Simulation summary

| formula | system | method | remark | result |
|---|---|---|---|---|
| gaseous SiF4 | name: silicon tetrafluoride | PBE0-D3(BJ)//ωB97X-D3(BJ) | - | vertical IP 15.40 eV; adiabatic IP 14.95 eV |
| gaseous AlH(SMe) | name: hydrido(methanethiolato)aluminium | B2GP-PLYP-D3(BJ)//ωB97X-D3(BJ) | not checked against measurements | vertical IP 7.66 eV; adiabatic IP 6.87 eV; VEA 1.01 eV; AEA 1.41 eV; vertical electron detachment energy of the anion 1.72 eV |
| gaseous Se(SiH3)Cl | name: chloro(silyl)selenium | PBE0-D3(BJ)//ωB97X-D3(BJ) | not checked against measurements | vertical IP 9.11 eV; adiabatic IP 8.86 eV; VEA 0.63 eV; AEA 1.97 eV; vertical electron detachment energy of the anion 3.46 eV |
| gaseous AlH2(NH3) | name: amminedihydridoaluminium | CCSD(T)//ωB97X-D3(BJ) | not checked against measurements | vertical IP 6.40 eV; adiabatic IP 5.52 eV; adiabatic electron affinity (optimised anion fragmented but still loosely held together) 0.34 eV; VDE of the anion (dissociated into weakly bound fragments) 1.57 eV |
| gaseous Ru(chd)(CO)2 | name: dicarbonyl(1,3-cyclohexadiene)ruthenium | PBE0-D3(BJ)//ωB97X-D3(BJ) | not checked against measurements | vertical IP 7.88 eV; adiabatic IP 6.86 eV; VEA 0.92 eV; AEA 1.23 eV; vertical electron detachment energy of the anion 1.45 eV |
| gaseous Si(NMe2) | name: (dimethylamido)silicon | r2SCAN-D4//ωB97X-D3(BJ) | not checked against measurements | vertical IP 6.65 eV; adiabatic IP 6.58 eV |
| gaseous F3NO | name: trifluoramine oxide | ωB97M-V//ωB97X-D3(BJ) | not checked against measurements | vertical IP 14.13 eV; adiabatic ionization potential (cation consists of loosely bound fragments) 12.48 eV; AEA 2.77 eV |
| gaseous S(OMe)2 | name: dimethoxosulfur | ωB97M-V//ωB97X-D3(BJ) | not checked against measurements | vertical IP 8.75 eV; adiabatic IP 8.14 eV; AEA 0.03 eV; vertical electron detachment energy of the anion 2.52 eV |
| gaseous TiCp(OMe)2 | name: (cyclopentadienyl)dimethoxotitanium | r2SCAN-D4//ωB97X-D3(BJ) | not checked against measurements | vertical IP 6.32 eV; adiabatic IP 6.21 eV |
| gaseous SiCl2(CO) | name: carbonyldichlorosilicon | r2SCAN-D4//ωB97X-D3(BJ) | not checked against measurements | vertical IP 9.29 eV; adiabatic IP 8.28 eV; VEA 0.68 eV; AEA 1.75 eV; vertical electron detachment energy of the anion 1.97 eV |
| gaseous SeOBr | name: bromooxoselenium | CCSD(T)//ωB97X-D3(BJ) | not checked against measurements | vertical IP 9.27 eV; adiabatic IP 9.23 eV; VEA 1.91 eV |
| gaseous SbClBr2 | name: dibromochloroantimony | ωB97M-V//ωB97X-D3(BJ) | not checked against measurements | vertical IP 10.13 eV; adiabatic IP 9.95 eV; VEA 0.60 eV; AEA 2.02 eV; vertical electron detachment energy of the anion 3.80 eV |
| gaseous Cr(acac)3 | name: tris(acetylacetonato)chromium | PBE0-D3(BJ)//ωB97X-D3(BJ) | not checked against measurements | vertical IP 7.49 eV; VEA 0.39 eV |
| gaseous ReF5 | name: rhenium pentafluoride | ωB97M-V//ωB97X-D3(BJ) | not checked against measurements | vertical IP 10.86 eV; adiabatic IP 10.43 eV; VEA 2.19 eV; AEA 3.36 eV; vertical electron detachment energy of the anion 4.22 eV |
| gaseous SnO | name: tin monoxide | r2SCAN-D4//ωB97X-D3(BJ) | not checked against measurements | vertical IP 10.02 eV; adiabatic IP 9.59 eV; VEA 0.67 eV; AEA 0.77 eV; vertical electron detachment energy of the anion 0.77 eV |
| gaseous Te(SMe)2 | name: bis(methanethiolato)tellurium | CCSD(T)//ωB97X-D3(BJ) | not checked against measurements | vertical IP 8.27 eV; adiabatic IP 7.91 eV; AEA 1.07 eV; vertical electron detachment energy of the anion 2.14 eV |